DFT results

| Crystal | Symmetry | Case | Method | Remark | Result |
|---|---|---|---|---|---|
| Hf3CrC2N2 | P4mm | +0.5% biaxial strain in the (001) plane | PET-OMat-S (machine-learned potential) | - | energy relative to the unstrained cell 0.939 meV/atom; mean in-plane stress, positive in tension 2.557 GPa |
| MoTiHf₂C₄ | C2/m | -1% uniaxial strain along [010] | DFT-r2SCAN | - | density of states within about 0.2 eV of the Fermi level 0.334 states/eV per atom; energy relative to the unstrained cell 1.767 meV/atom; uniaxial stress, positive in tension -4.938 GPa |
| CuKH₃ | Pm3̄m | - | DFT-PBE | without LO-TO splitting | top optical phonon 979 cm-1 |
| Al₂V₃N | P4₁32 | +3% biaxial strain in the (001) plane, other dimensions held | DFT-r2SCAN | - | mean distance to the nearest neighbour 2.222 Å; shortest distance from Al to its first shell of neighbours 2.486 Å; longest distance from Al to its first shell of neighbours 2.904 Å |